the reaction Mo((CH3)3CN)2Cl* → Mo((CH3)3CN)Cl* + (CH3)3CN* on Mo(110) was studied in harmonic transition-state theory on rev-vdW-DF2 (remark: this method missed its lab check on barriers; the saddle has no imaginary mode on a rigid slab), where its log10(k_f/s⁻¹) at 200 °C equals 10.1, its log10(k_f/s⁻¹) at 300 °C equals 10.4, its log10(k_f/s⁻¹) at 400 °C equals 10.6 and its log10 of the reverse reaction rate per site in s⁻¹ at unit coverages and 300 °C equals 0.7. Within harmonic transition-state theory on RPBE//rev-vdW-DF2, the bond scission of adsorbed CH2CCH2 that gives CH2CCH* and H* on ruthenium (10-11) is found to have a log10(k_f/s⁻¹) at 200 °C of 11.9, a log10(k_f/s⁻¹) at 300 °C of 12.2, a log10(k_f/s⁻¹) at 400 °C of 12.3, a log10 of the reverse reaction rate per site in s⁻¹ at unit coverages and 300 °C of 7.2 and a log₁₀ of the surface reaction probability per collision from the gas phase at 300 °C of 0.0.